When CoGeSiZr (#6) is calculated with PW91, the density of electronic states g(E) within roughly 0.2 eV on either side of the Fermi level is 0.535 states/eV per atom.
When ordered Mo0.5W0.5N (#187) (+2.4% biaxial strain in the (10-10) plane) is calculated with DFT (r2SCAN), the density of electronic states g(E) within roughly 0.2 eV on either side of the Fermi level is 0.552 states/eV per atom.
When fcc Cu is calculated with WC, the density of electronic states g(E) within roughly 0.2 eV on either side of the Fermi level is 0.286 states/eV per atom and the mean Fermi speed is 11.34 10⁵ m/s.
We ran DFT-PBEsol on MoGeSi (I4mm) (+2.4% biaxial strain in the (001) plane, other dimensions held) (remark: doubtful: the average over energy may be far from the value at the Fermi level itself, and can even change the other way) and found that its density of electronic states g(E) within roughly 0.2 eV on either side of the Fermi level is 0.121 states/eV per atom.
We ran DFT (r2SCAN) on B1 CSi and found that its density of electronic states g(E) within roughly 0.2 eV on either side of the Fermi level is 0.115 states/eV per atom.
We ran LAK on VMoN2 (P3m1) and found that its density of electronic states g(E) within roughly 0.2 eV on either side of the Fermi level is 0.401 states/eV per atom.
We ran BLYP on AlCo2Nb (#123) (on the lattice of MoCo2Al) and found that its density of electronic states g(E) within roughly 0.2 eV on either side of the Fermi level is 0.672 states/eV per atom and its mean Fermi speed is 4.232 10⁵ m/s.
We ran DFT-PBEsol on AlTa (#123) (+1% uniaxial strain along [001]) (remark: doubtful) and found that its density of electronic states g(E) within roughly 0.2 eV on either side of the Fermi level is 0.347 states/eV per atom.
We ran optB88-vdW on GaSb (#123) and found that its density of electronic states g(E) within roughly 0.2 eV on either side of the Fermi level is 0.558 states/eV per atom.
We ran DFT (r2SCAN) on WTaCAl (R3m) and found that its density of electronic states g(E) within roughly 0.2 eV on either side of the Fermi level is 0.703 states/eV per atom and its mean Fermi speed is 3.947 10⁵ m/s.
When NiFe (R-3m) (+1.5% biaxial strain in the (0001) plane) is calculated with revTPSS, the density of electronic states g(E) within roughly 0.2 eV on either side of the Fermi level is 0.893 states/eV per atom, the mean Fermi speed is 3.518 10⁵ m/s, the spin polarization P close to the Fermi level is -64.27 % and the maximum atom-resolved spin moment is 2.573 μ_B. When unstrained Fe0.5Ni0.5 (alloy, Fm-3m) is measured, the ordered moment is 2.54 μB (single crystal, for Fe, 300 K, disordered, neutron scattering).
When NaSi (Fm-3m) is calculated with DFT-PBE, the density of electronic states g(E) within roughly 0.2 eV on either side of the Fermi level is 0.767 states/eV per atom, the mean Fermi speed is 6.291 10⁵ m/s and the total-energy difference E − E_C2/c is 936.7 meV per atom.